According to DFT (PBEsol), orthorhombic Pb2ZrSnO6 in Pmm2 (+1% (001) biaxial strain) has a volume of 14.3 Å³ per atom.